formula, space group, case, theory, isotropic ¹¹B hyperfine coupling constant [MHz], A_dip(¹¹B) (A∥ = A_iso + 2A_dip) [MHz], boron-11 quadrupole coupling constant (QCC) [MHz], local spin population from Voronoi analysis [electrons]
boron nitride, "F-43m, No. 216", "carbon–beryllium complex (C(N)–Be(B)), charge -1, spin 1/2, about C3v symmetry, nucleus: B with 4 N at 1.53 to 1.58 Å, 4.08 Å from the atom with the most spin, mean of 3 alike", DD-PBE0 on HSE06 geometries, 3.70, 0.96, -0.42, 0.005
4H-silicon carbide, "P6_3mc, No. 186", "magnesium–boron complex (Mg(Si)–B(C)), 4H polytype, charge -2, spin 1/2, on the quasi-cubic site of C and the quasi-cubic site of Si, about C3v symmetry, nucleus: B with 3 Si at 1.89 to 1.90 Å and 1 Mg at 2.21 Å, part of the defect and with the most spin", PBEsol on HSE06 geometries, 30.6, 29.3, 2.31, 0.467